First-principles data

| Formula | Space group | Case | Theory | Result |
|---|---|---|---|---|
| cubic MgZrPdAg | F-43m | - | GGA-PBEsol | bulk modulus 119 GPa |
| rhombohedral NiCr2SnO6 | R3 | - | MACE-MPA-0 (machine-learned potential) | lowest optical phonon at the zone centre (negative if imaginary) 166.9 cm⁻¹ |
| In4AlGaP4Sb2 | P1 | - | HSE06 hybrid DFT | calculated band gap 0.87 eV |
| rhombohedral BaZnInSn | R3m | - | GGA-PBEsol | resistivity times mean free path, ρλ (mean over directions) 22.12 10⁻¹⁶ Ω m²; resistivity times mean free path, ρλ (in the basal plane) 20.98 10⁻¹⁶ Ω m²; resistivity times mean free path, ρλ (along c) 24.83 10⁻¹⁶ Ω m²; Poisson's ratio (Hill average) 0.318; longitudinal speed of sound in a polycrystal 3.098 km/s; transverse speed of sound in a polycrystal 1.600 km/s |
| tetragonal PdCu2In | P4/mmm | - | DFT-LDA | volume 13.8 Å³/atom |
| hexagonal V4N2PAs | P-6m2 | - | MACE-MPA-0 (machine-learned potential) | bulk modulus 178 GPa |
| delta-Pd2Al3 | - | at 1.5 GPa | GGA-PBEsol | lowest optical phonon at the zone centre (negative if imaginary) 150.2 cm⁻¹ |
| tetragonal Ta3Mo2Co | P4/mmm | - | HSE12 | calculated band gap 0.00 eV |
| rhombohedral ordered In0.6Al0.4P0.4As0.6 | R3m | - | HSE06 hybrid DFT | lattice constant a 4.135 Å; lattice constant c 50.83 Å; density 4.534 g/cm³; mean distance to the nearest neighbour 2.499 Å; shortest distance from In to its first shell of neighbours 2.542 Å; longest distance from In to its first shell of neighbours 2.630 Å |
| tetragonal CaTiNbIr2 | I-4m2 | - | r²SCAN-L | density of states within about 0.2 eV of the Fermi level 0.627 states/eV per atom |
| monoclinic Ag5Sn | C2 | -3% (100) biaxial strain | r2SCAN meta-GGA | lattice constant a 9.121 Å; lattice constant b 4.951 Å; lattice constant c 5.511 Å; density 10.20 g/cm³; mean distance to the nearest neighbour 2.848 Å; shortest distance from Sn to its first shell of neighbours 2.854 Å |
| cubic HfTaAl4 | F-43m | - | r2SCAN meta-GGA | volume 16.3 Å³/atom |